First-principles data

hybrid DFT (HSE06) gives Ge$_5$Si (P3m1) (-1% (0001) biaxial strain) a calculated smallest direct gap of 1.084 eV. DFT (r2SCAN) predicts that TaNb4CN4 (Amm2) (+0.75% shear strain between [010] and [100]) has a density of states within about 0.2 eV of the Fermi level of 0.311 states/eV per atom, an energy relative to the unstrained cell of 0.376 meV/atom and a shear stress of 1.462 GPa. DFT (r2SCAN) gives CuMg (Pm-3m) (+1.5% shear strain between [001] and [110]) a mean distance to the nearest neighbour of 2.679 Å, a shortest distance from Mg to its first shell of neighbours of 2.679 Å and a longest distance from Mg to its first shell of neighbours of 2.717 Å. As measured, ZrO2 (phase not stated) has a formation enthalpy of -1086 kJ/mol (298 K, nonstoichiometric compound). DFT (r2SCAN) gives ZrO$_2$ (I4/m) (remark: doubtful: it includes the strain energy of another functional's geometry) an energy of formation of -3.59 eV/atom.